Calculated properties

Within DD-r2SCAN, a W substitutional on Hf adjacent to an O vacancy defect in baddeleyite-type HfO$_2$ (on O bonded to 3 Hf at 2.08 Å on average, magnetization 2 μB per cell at charge -2 and 1 μB per cell at charge -3) (remark: the spin is unsure; the host also self-traps holes; such values missed their lab check) is found to have a PL FWHM (0 K, hole capture, initial charge -3) of 0.46 eV.
A Zr substitutional on Ga adjacent to an O vacancy defect in beta-Ga$_2$O$_3$ in C2/m (Ga site with 6 O neighbours at a mean 2.00 Å and O site with 3 Ga neighbours at a mean 1.87 Å, magnetic moment 1 μ_B at q = +2 and 0 μ_B at q = +1, metastable configuration at q = +2) was studied in HSE06 (remark: one charge is never the lowest (negative U); the pair isn't bound at some charges; such values missed their lab check), where its PL FWHM (0 K, electron capture, initial charge +2) equals 0.53 eV.